LaScRhSi2 [I-4m2, tetragonal], Al_{Si} center, 1 out of 10 / r²SCAN / substitution energy 1.0 eV
ZrMoS4 [P-3m1, trigonal], neutral V_{S} center (site 3 of 4), 48-atom host supercell / rVV10 / density of states within about 0.4 eV of the Fermi level 0.327 states/eV per atom
Ti3NbMo5 [Imm2, orthorhombic] / PET-MAD-S 1.6 (machine-learned potential) / transverse speed of sound in a polycrystal 2.420 km/s / elastic Debye temperature 320.1 K
Zr3Ti2C4N [Imm2] / SCAN+rVV10 (remark: doubtful: it includes the strain energy of another functional's geometry) / energy of mixing from Ti5C4N and Zr5C4N in the Immm structure 83.53 meV/atom
YPt2Cu2 [I4/mmm, tetragonal], (100)-oriented surface, d_slab = 5.6 Å / r²SCAN (remark: doubtful) / density of states within about 0.2 eV of the Fermi level 0.299 states/eV per atom
V3Mo2Ru [P4/mmm, tetragonal], (110)-oriented surface, d_slab = 8.5 Å / r²SCAN / mean distance to the nearest neighbour 2.542 Å / distance between the film's outermost nuclei 6.452 Å / shortest distance between two atoms 2.446 Å
Sc5Ge3 [P6_3/mcm, hexagonal], Ru_{Ge} center, 1 out of 12 / v2-sregTM / density of states within about 0.4 eV of the Fermi level 0.649 states/eV per atom
MgSc3In [Cmcm, orthorhombic], (010)-oriented surface, d_slab = 10.3 Å / LDA (VWN) / density of states within about 0.2 eV of the Fermi level 1.674 states/eV per atom
HfZr2TiS8, neutral V_{S} center (site 1 of 8) in a sheet, 36-atom host supercell / r²SCAN+D3(BJ) / work function 5.2 eV
Cs2CaF4 [I4/mmm, tetragonal], (001)-oriented surface, d_slab = 7.4 Å / HSE / theoretical band gap 6.8 eV
ordered Ta0.5Nb0.5N [P3m1, trigonal], Ti_{Nb} center (site 4 of 4), x_Ti = 25% / r²SCAN+SOC / density of states within about 0.4 eV of the Fermi level 0.238 states/eV per atom
rhombohedral LaGaO3 [R-3c, rhombohedral] / MS-PBEl / theoretical widest gap near the Fermi level 4.075 eV / theoretical gap between filled and empty levels 4.075 eV; vs experiment: LaGaO3 (orthorhombic perovskite, Pnma): band gap 4.4 eV
NaCaClBr2 [Cmcm, orthorhombic], (100)-oriented surface, d_slab = 4.1 Å / WC / electron affinity 2.6 eV
HfTa2Nb2C5 [C2/m], (010) surface, 9.0 Å film / MACE-MPA-0 (machine-learned potential) / surface energy 1.8 J/m²
Ag17PdZn2Al4 [I4mm, tetragonal] / HISS / density of states within about 0.4 eV of the Fermi level 0.251 states/eV per atom
WO3 [Pbcn, orthorhombic], Mg_{W} center, 1 out of 8 / HSE (remark: doubtful: the cell isn't fully relaxed) / theoretical widest gap near the Fermi level 1.491 eV / theoretical gap between filled and empty levels 1.491 eV / net spin moment of the cell 4 μB / largest spin moment on one atom 1.618 μB; vs experiment: undoped WO3 (monoclinic): band gap 2.6 eV (approximate value)
ordered Na0.75Li0.25I [Cmmm, orthorhombic], Cd_{Na} center (site 2 of 2), 1 out of 12 / DFT-LDA (remark: doubtful) / net spin moment of the cell 0.318 μB / largest spin moment on one atom 0.156 μB
Mg3SnSe4 [I-42m, tetragonal], (100)-oriented surface, d_slab = 6.1 Å / MS0 / electron affinity 4.1 eV
HfTiSi2O8 [C222], neutral Hf vacancy, 48-atom cell / GGA-PBEsol / net spin moment of the cell 4 μB / largest spin moment on one atom 0.842 μB
MnPdTe2 [R3m, rhombohedral], freestanding sheet, 1-layer slab / r²SCAN+rVV10 / magnetic moment 1.0 μB per atom
WRhPt14 [P4/mmm], neutral Pt vacancy (site 2 of 5), 32-atom cell / rMS-RPBEl / density of states within about 0.4 eV of the Fermi level 1.188 states/eV per atom
Cs3RbBi4H4 [P1, triclinic] / GGA-PBEsol / energy of mixing from CsBiH and RbBiH in the C2/m structure 0.614 meV/atom
Pb3GeSn8S8Te2Se2 [Cm] / GGA-PBEsol / volume 26 Å³ per atom
Heusler HfNi2Al, (110)-oriented surface, d_slab = 4.3 Å / TM / work function 4.1 eV